compound & symmetry & system & method & quadrupole coupling eQVzz/h of ²⁷Al [MHz] & net spin on the atom (in its Voronoi cell) [electrons] \\
\hline
wurtzite AlN & P6$_{3}$mc & Ir replacing Al, charge -1, spin 3/2, about C3v symmetry, nucleus: Al with 4 N at 1.89 Å, 5.12 Å from the atom with the most spin & PBEsol on HSE06 geometries & 0.80 & 0.004 \\
alpha-Al$_{2}$O$_{3}$ & R$\bar{3}$c & Os replacing Al, charge +2, spin 3/2, about C3 symmetry, nucleus: Al with 6 O at 1.82 to 2.03 Å, 3.6 Å from the atom with the most spin, mean of 3 alike & DD-PBE0 on HSE06 geometries & 3.90 & 0.004 \\